{"formula": "bare cubic TaN(100), distorted", "case": "reaction H2 → H* + H* (on the surface's metal atoms), 1.54 nm² cell", "xc": "r2SCAN+rVV10", "remark": "not checked against measurements; a structure isn't fully relaxed; the ideal slab's distortion is peculiar to this cell", "reaction energy to the adsorbed products, relative to the separated reactants [eV]": -1.17}
{"formula": "bare C54-TiSi2(001)", "case": "reaction [C5H7O2]* + Ru(tmm)(CO)3 → [C5H7O2]Ru(tmm)(CO)2* + CO (Ru(tmm)(CO)3 = tricarbonyl(trimethylenemethane)ruthenium) at a full inhibitor layer of acetylacetone (enol) (bound by Hacac → C5H7O2* + H*; 2.6 per nm²), less one molecule per cell,, 1.57 nm² cell", "xc": "optB88-vdW//r2SCAN+rVV10", "remark": "not checked against measurements; the slab has a lower form", "reaction energy to the adsorbed products, relative to the separated reactants [eV]": -0.84}
{"formula": "the reaction IrCl(CO)2* → Ir(CO)2* + Cl* on Si-terminated IrSi(011) (axes b < a < c)", "xc": "optB88-vdW//rev-vdW-DF2", "remark": "this method puts whole depositions too far uphill", "surface reaction energy ΔE, each adsorbate in its own cell [eV]": -0.77}
{"formula": "reaction Mo(C2H5)Cp2Cl* + H* → MoCp2Cl* + C2H6* on Mo(110)", "xc": "RPBE//rev-vdW-DF2", "remark": "this method puts whole depositions too far uphill", "surface reaction energy ΔE, each adsorbate in its own cell [eV]": -0.36}
{"formula": "densified non-crystalline SiO2", "case": "reaction Si-O + H2O → Si-OH + H-O of one molecule with one Si-O bond, scission of a representative 1.62 Å bond, with 4 O around the attacked silicon and 2 Si subtending 137° at the leaving oxygen", "xc": "PBE0-D3(BJ) on r2SCAN+rVV10 geometries", "remark": "the same calculation in r2SCAN+rVV10 missed its lab check on reaction energies; the glass is a bond-switching model; other bonds change too; the attacked bond doesn't fully break", "ΔE_rxn (vs. free molecule + empty glass, negative = favourable) [eV]": 1.03}
{"formula": "the reaction Ru(CH3)(Cp)* → Ru(Cp)* + CH3* on Ru(0001)", "xc": "optB88-vdW//rev-vdW-DF2", "remark": "this method puts whole depositions too far uphill", "surface reaction energy ΔE, each adsorbate in its own cell [eV]": -0.52}
{"formula": "hydroxylated hexagonal La2O3(0001), with 10.0 OH per nm²", "case": "etch step *La + *OH + HBr(g) → *La-Br + H2O(g) (HBr turning OH into H2O), 1.20 nm² surface cell", "xc": "r2SCAN+rVV10", "remark": "not checked against measurements; the surface has many forms, and lower ones may exist; the surface is metastable, as it has a lower form", "energy change of reaction, separated reactants to products after desorption [eV]": -1.30, "reaction energy from the separated reactants to the separated products, at the best site found [eV]": -1.53, "reaction energy before product desorption, relative to the separated reactants [eV]": -1.67}
{"formula": "CH3NC(CH3)(O)NCH3(ads) → CH3NC(CH3)O(ads) + CH3N(ads) on Ni(111)", "xc": "optB88-vdW//rev-vdW-DF2", "remark": "not checked against measurements", "surface reaction energy ΔE, each adsorbate in its own cell [eV]": -1.77}
{"formula": "Si(111), with one H on each top Si atom", "case": "etch step H(g) → H (on its neighbour Si), with none of the surface's bonds parted (the first reaction of H• near the Si-Si back bond of (*Si)3SiH), 1.15 nm² cell", "xc": "r2SCAN+rVV10", "remark": "not checked against measurements", "E(product) − E(separated reactants) [eV]": -0.49}
{"formula": "otherwise unpassivated Si(001)-(2×1) with Ge in the topmost layer", "case": "reaction GeH2* → GeH* + H* (decomposition of an adsorbed fragment; the group's H moves to a surface Ge atom that is two bonds from its site) bridging the two atoms of one dimer (Ge and Ge), 2.36 nm² surface cell", "xc": "rev-vdW-DF2//r2SCAN+rVV10", "remark": "not checked against measurements; a state with two lone dangling bonds may have a lower, spin-polarized form", "reaction energy [eV]": -0.05}
{"formula": "amorphous phase of HfSiO4", "case": "reaction Si-O + H2 → Si-H + H-O of one molecule with one Si-O bond, for one 1.62 Å Si–O bond chosen for a low-energy transition state, attacked Si bonded to 4 O, leaving O bonded to 1 Si and 2 Hf at 98° and 155° to that bond", "xc": "r2SCAN on r2SCAN+rVV10 geometries", "remark": "the same calculation in r2SCAN+rVV10 missed its lab check on reaction energies; a learned potential made the glass; other bonds change too; the search is unsure in glasses with a metal; the attacked bond doesn't fully break", "ΔE_rxn (vs. free molecule + empty glass, negative = favourable) [eV]": 0.87}
{"formula": "AlH(CH3)2I* + TaI4* → Ta(CH3)I4* + AlH(CH3)I* on Al3Ta(110) (Al termination)", "xc": "rev-vdW-DF2", "remark": "this method puts whole depositions too far uphill", "surface reaction energy ΔE, each adsorbate in its own cell [eV]": 0.64}
{"formula": "W(110) with 0.9×10¹⁴ cm⁻² F adsorbed on the terrace", "case": "etch step *WOF3 + *F → WOF4(g) (the W is an adatom, and takes F from the terrace), 1.13 nm² surface cell", "xc": "rev-vdW-DF2//r2SCAN+rVV10", "remark": "not checked against measurements", "ΔE_r for forming the separated products [eV]": 3.47, "surface reaction energy before product desorption [eV]": 0.66, "desorption energy of the gaseous reaction product [eV]": 2.81}
{"formula": "reaction CF3C(O)2CHC(CF3)O* → hfac* + O* on Rh(211)", "case": "hfac: hexafluoroacetylacetonate", "xc": "optB88-vdW//rev-vdW-DF2", "remark": "not checked against measurements", "surface reaction energy ΔE, each adsorbate in its own cell [eV]": -0.87}
{"formula": "the reaction CH2C(O)CHNC* → CH2C(CH)O* + CN* on Cu(111)", "xc": "RPBE//rev-vdW-DF2", "remark": "not checked against measurements", "surface reaction energy ΔE, each adsorbate in its own cell [eV]": 0.28}
{"formula": "SiCl3CH3* -> SiCl2CH3* + Cl* on δ-Ni2Si(100) with Ni termination, in the b < a < c setting", "xc": "optB88-vdW//rev-vdW-DF2", "remark": "not checked against measurements", "surface reaction energy ΔE, each adsorbate in its own cell [eV]": -0.79}
{"formula": "amorphous Al2O3 with 7.2 OH per nm²", "case": "reaction OH* + OctPO3H2 → C8H18O3P* + H2O (OctPO3H2 = octylphosphonic acid), 2.22 nm² cell", "xc": "ωB97M-V//r2SCAN+rVV10", "remark": "not checked against measurements; one patch of a glass that a learned potential made; the path is probably at a poor site; the slab has a lower form", "reaction energy between isolated reactants and isolated products, surface annealed [eV]": -1.54}
{"formula": "hydroxylated rutile SnO2(110) with 4.7 terminal OH and 4.7 bridging OH per nm²", "case": "reaction O-H* + HfCl4 → O-HfCl3* + HCl (first ligand exchange), 1.29 nm² surface cell", "xc": "RPBE//r2SCAN+rVV10", "remark": "not checked against measurements; sensitive to the slab's thickness", "energy change on going from the separated reactants to the separated products [eV]": 0.20, "reaction energy ΔE, separated reactants → adsorbed products (before desorption) [eV]": 0.34, "energy cost of desorbing the gaseous product from the surface [eV]": -0.15}
{"formula": "reaction cyclo[C(CH2CH3)(SiH2)CHCHCHCH]* → cyclo[C(CH2CH3)(SiH)CHCHCHCH]* + H* on Si-terminated NiSi2(111)", "xc": "rev-vdW-DF2", "remark": "not checked against measurements", "surface reaction energy ΔE, each adsorbate in its own cell [eV]": -0.28}
{"formula": "bare (100) face of TiN", "case": "reaction Et2S → C4H9S* + H* (by C-H scission, with the H going to the surface's N; Et2S = diethyl sulfide), 1.16 nm² supercell", "xc": "RPBE//r2SCAN+rVV10", "remark": "not checked against measurements", "reaction energy to the adsorbed products, relative to the separated reactants [eV]": 1.44}
{"formula": "decomposition of surface-bound SiHOH to surface-bound OH and SiH on silicon-terminated tetragonal MoSi2(112)", "xc": "RPBE//rev-vdW-DF2", "remark": "not checked against measurements; the surface itself rearranges", "surface reaction energy ΔE, each adsorbate in its own cell [eV]": -0.36}
{"formula": "SiClN(C(CH3)(NCH3))(CH3)* → Me-amd* + SiCl* on the Ni/Si-terminated NiSi(111) surface", "case": "Me-amd: N,N'-dimethylacetamidinate", "xc": "optB88-vdW//rev-vdW-DF2", "remark": "not checked against measurements", "surface reaction energy ΔE, each adsorbate in its own cell [eV]": -0.71}
{"formula": "F–H bond scission in adsorbed HF on Ir(211) with a F precoverage of 14.6 × 10^14 cm⁻²", "case": "surface cell area 1.09 nm²", "xc": "RPBE//rev-vdW-DF2", "remark": "not checked against measurements; an adsorbed state may be short-lived; the layer rearranges into a higher form than its reference, and a lower one may exist; the layer has a lower arrangement that the search missed", "surface reaction energy ΔE, each adsorbate in its own cell [eV]": 1.66}
{"formula": "a-Si3N4 slab terminated by NH2 (4.3 nm⁻²) and NH (4.3 nm⁻²)", "case": "reaction N-H* + AlCl3 → N-AlCl2* + HCl, 1.16 nm² supercell", "xc": "r2SCAN+rVV10", "remark": "not checked against measurements; its edge-sharing tetrahedra may be unusually reactive; one patch of a glass that a learned potential made; the slab has a lower form", "ΔE_r for non-interacting reactants going to non-interacting products [eV]": -0.98}
{"formula": "the reaction SiICH3* → CH3* + SiI* on Si-terminated NbSi2(10-12)", "xc": "r2SCAN+rVV10//rev-vdW-DF2", "remark": "not checked against measurements; a pose with a barely broken bond is lower", "surface reaction energy ΔE, each adsorbate in its own cell [eV]": -0.58}